DFT results

HSEsol predicts that Li2BaSiSTeSe2 (Cm, monoclinic) has a calculated energy band gap of 2.41 eV.
N12 predicts that Si5C3 (P-4m2, tetragonal) (at a pressure of 6 GPa) has a calculated energy band gap of 0.00 eV.
TASK predicts that C3H3IO2 (Cmce) has a calculated energy band gap of 3.39 eV.
HSE06 hybrid DFT gives W2Pt4Ni3 (C2/m) (+2.4% uniaxial strain along [100]) a calculated energy band gap of 0.00 eV.
HSE12s gives Y2Si2O7 (YDS) (Fd-3m, cubic) (uniaxially strained by -1% along [110]) a calculated energy band gap of 7.04 eV.
PBEsol+DMFT predicts that Zn2GeVP4 (I-4, tetragonal) (lattice parameters set to Zn2GeSiP4 values) has a calculated energy band gap of 0.00 eV.
TPSS predicts that β-lead(IV) oxide (P4_2/mnm, tetragonal) ([001], [110] shear strain component = +3%) has a calculated energy band gap of 0.00 eV. In the lab, unstrained PbO2 (β, P42/mnm) shows an optical gap of 1.7 eV.
HSE06 hybrid DFT predicts that KLiWO4 (potassium lithium tungstate) (I-4, tetragonal) has a calculated energy band gap of 6.44 eV.
DD-r2SCANH predicts that Ga4B3P7 (R3) (on the lattice of Ga4B3As7) has a calculated energy band gap of 2.11 eV.
optB88-vdW predicts that Ba2YInAg2S2Se4 (C2/m, monoclinic) has a calculated energy band gap of 0.50 eV.
LDA (VWN) predicts that PbBi2S4 (R-3m) has a calculated energy band gap of 0.69 eV.
r2SCAN+D3(BJ) predicts that C15H10O2 (P-1, triclinic) (at a pressure of 3 GPa) has a calculated energy band gap of 1.63 eV.
HISS gives Mo2WPt6Cu3 (Cmmm, orthorhombic) (ε_biax = -2% in the (001) plane) a calculated energy band gap of 0.00 eV.
TASK gives C8H32N4O16P4 (I-4, tetragonal) (at a pressure of 2 GPa) a calculated energy band gap of 8.21 eV.
HSE06 hybrid DFT predicts that ordered HgBeS1.5Te0.5 (Cm, monoclinic) has a calculated energy band gap of 1.52 eV.
QSGW gives Br (elemental bromine) (Cmce, orthorhombic) a calculated energy band gap of 4.28 eV.
DD-RSH-CAM gives In2Ga3P5 (Imm2) (+0.8% biaxial strain in the (100) plane) a calculated energy band gap of 1.79 eV. When Ga0.6In0.4P (alloy, F-43m) is measured, the optical gap is 1.85 eV (approximate, 3.5-4 nm film made by ion implantation on GaP(111), optical absorption).
HSE06 hybrid DFT predicts that Cu2CdSnSeTe3 (Aem2) has a calculated energy band gap of 0.63 eV.
HSE06 hybrid DFT gives InAlSbAs (P3m1) a calculated energy band gap of 0.65 eV.
HSE06 hybrid DFT predicts that Pb2FeH6 (Fm-3m, cubic) has a calculated energy band gap of 1.60 eV.
OFR2 gives CrPdP (P-62m, hexagonal) (uud state) a calculated energy band gap of 0.00 eV.
MS0 predicts that ordered MgS0.5Te0.5 (P-4m2, tetragonal) has a calculated energy band gap of 2.39 eV.
r2SCAN meta-GGA predicts that Co2WGe3 (P-4m2, tetragonal) has a calculated energy band gap of 0.00 eV.
HSE06@PBE predicts that K4CdAsP (R3m) has a calculated energy band gap of 1.31 eV.